crystal, symmetry, theory, electron-phonon resistivity at 300 K [μΩ·cm]
rhombohedral V3C2H, R-3m, r²SCAN, 20.9
orthorhombic B3C5Li4, Pmm2, r²SCAN, 9.8
hexagonal B8Mg3Sc, P6/mmm, r²SCAN, 11.8
Tc5Si3, I4/mcm, r²SCAN, 146.1
tetragonal B2TaW, I-4m2, r²SCAN, 15.4
orthorhombic STe2Y, Cmcm, r²SCAN, 16.2
monoclinic CN2Ti3, C2/c, r²SCAN, 16.0
tetragonal As2MgNi4, P42/mnm, r²SCAN, 30.7
hexagonal HoNiP, P63/mmc, r²SCAN, 29.2
Zr5Al2SiN, C2/m, PBEsol, 168.1